Computed values

amorphous Si$_{3}$N$_{4}$ with 4.3 NH$_{2}$ and 4.3 NH per 100 Å² of surface, reaction [C2F3O2]* + HfCp(NMe2)3 → NMe2* + [C2F3O2]Hf(C5H5)(NMe2)2 (HfCp(NMe2)3 = (cyclopentadienyl)tris(dimethylamido)hafnium) at a full inhibitor layer of CF3COOH (bound by CF3COOH + NH2* → C2O2F3* + NH3; 3.4 per nm²), 1.16 nm² cell, gas at 10 Pa; transition-state theory on rev-vdW-DF2//r²SCAN+rVV10 (remark: not checked against measurements; a higher saddle may lie on the way; its edge-sharing tetrahedra may be unusually reactive; one patch of a glass that a learned potential made; the slab has a lower form; with estimated vibrations); log10 of the net rate per site in s⁻¹ at 150 °C, ignoring competing reactions: -34.2; log10 of the net rate per site in s⁻¹ at 250 °C, ignoring competing reactions: -28.5; log10 of the net rate per site in s⁻¹ at 350 °C, ignoring competing reactions: -24.6
native oxide of molybdenum, modeled as amorphous MoO$_{3}$ with 4.1 OH per nm², reaction MoCl5 → MoCl4* + Cl* at a full inhibitor layer of butanethiol (bound by BuSH + OH* → C4H9S* + H2O; 4.1 per nm²), 1.46 nm² cell, gas at 10 Pa; transition-state theory on r²SCAN+rVV10 (remark: not checked against measurements; a product has no bond to the surface, and might desorb; a surface atom is drawn up, over an unknown barrier; includes a rearrangement of the surface; may be too low, as electrons probably enter the slab's coarsely sampled conduction band; no saddle was found; one patch of a glass that a learned potential made; other bonds change too; the product can fall back, so it assumes a further step that takes 1 s; the products lie above the transition state; with estimated vibrations); log10 of the net rate per site in s⁻¹ at 250 °C, ignoring competing reactions: -8.9; log10 of the net rate per site in s⁻¹ at 400 °C, ignoring competing reactions: -9.9; log10 of the net rate per site in s⁻¹ at 550 °C, ignoring competing reactions: -10.6